Calculated properties

crystal	case	method	average two-dimensional elastic modulus E_2D [N/m]
SnSe	two-dimensional crystal	PBEsol	53.34